LaGa3 [No. 12] | TM | density of electronic states g(E) within roughly 0.2 eV on either side of the Fermi level: 0.232 states/eV per atom
Zr4WZn3 [P4/mmm], (110) surface, 7.1 Å film | GGA-PBEsol | density of electronic states g(E) within roughly 0.2 eV on either side of the Fermi level: 1.150 states/eV per atom
Ti2WB2, (100) surface slab, about 9 Å thick (on the ordered crystal's own axes), with Zr for the outermost Ti | SG4 | density of electronic states g(E) within roughly 0.2 eV on either side of the Fermi level: 0.620 states/eV per atom
Hf4TaN4 [No. 87], (001)-oriented surface, 6.8 Å film | r²SCAN | density of electronic states g(E) within roughly 0.2 eV on either side of the Fermi level: 0.413 states/eV per atom
PdZrWSe6 [No. 8] | r2SCAN+SOC | density of electronic states g(E) within roughly 0.2 eV on either side of the Fermi level: 0.206 states/eV per atom
MgScZr2, (110) surface slab, about 9 Å thick, with Li for the outermost Mg | HISS+SOC | density of electronic states g(E) within roughly 0.2 eV on either side of the Fermi level: 0.978 states/eV per atom
Ta3Ag2 [No. 139] | HISS | density of electronic states g(E) within roughly 0.2 eV on either side of the Fermi level: 0.441 states/eV per atom
CaMgPt2Al2 [P-3m1], (10-10) surface, 11.4 Å film | GGA-PBEsol (remark: doubtful) | density of electronic states g(E) within roughly 0.2 eV on either side of the Fermi level: 0.490 states/eV per atom
Sc3Pd2Zn [No. 123] | r2SCAN+SOC | density of electronic states g(E) within roughly 0.2 eV on either side of the Fermi level: 0.588 states/eV per atom
Mg2Pd3Zn4 [No. 12], (100)-oriented surface, 8.3 Å film | r²SCAN | density of electronic states g(E) within roughly 0.2 eV on either side of the Fermi level: 0.318 states/eV per atom
δ-Pd2Al3 [No. 164], (11-20)-oriented surface, 4.2 Å film | optB88-vdW | density of electronic states g(E) within roughly 0.2 eV on either side of the Fermi level: 0.611 states/eV per atom
MgGa2 [No. 194] | optB88-vdW | density of electronic states g(E) within roughly 0.2 eV on either side of the Fermi level: 0.265 states/eV per atom